When monoclinic CsCl4F in C2/m, No. 12 is calculated with r2SCAN+rVV10, the hull distance is 63 meV/atom, the crystal binding energy relative to isolated atoms is 2.25 eV per atom and the density is 2.53 g/cc. We ran r2SCAN+U on SrV(PO4)2 in P-1 and found that its magnetization M is 0.08 μ_B/atom.